Simulation summary

Calculations on Hf2Te3Se5 in Pm with optB88-vdW yield a formation energy from the elements of -0.67 eV atom⁻¹. With vdW-DF2, we obtain for MgCuP in P6$_{3}$mc (remark: doubtful: it includes the strain energy of another functional's geometry) a formation energy from the elements of -0.32 eV atom⁻¹. Calculations on SrAuAg in P-6m2 with r2SCAN meta-GGA yield a formation energy from the elements of -0.57 eV atom⁻¹. Calculations on Co$_{11}$Pb$_{5}$ in Pm$\bar{3}$m with r2SCAN meta-GGA yield a formation energy from the elements of 0.55 eV atom⁻¹.